{"compound": "baddeleyite-type HfO2", "system": "lithium interstitial next to indium incorporated on the hafnium sublattice (Li_i–In_Hf), charge +1, spin 1/2, about C1 symmetry, nucleus: Hf with 7 O at 2.07 to 2.19 Å, 2.16 Å from the atom with the most spin", "method": "PBEsol on HSE06 geometries", "Voronoi atomic spin population ρ [electrons]": -0.011}
{"compound": "4H-SiC", "system": "niobium incorporated on the silicon sublattice (NbSi), 4H polytype, charge 0, spin 1/2, on the quasi-cubic site of Si, about C1 symmetry, nucleus: Si with 4 C at 1.86 to 1.89 Å, 3.21 Å from the atom with the most spin", "method": "DD-PBE0 on HSE06 geometries", "remark": "not fully relaxed", "Voronoi atomic spin population ρ [electrons]": 0.020}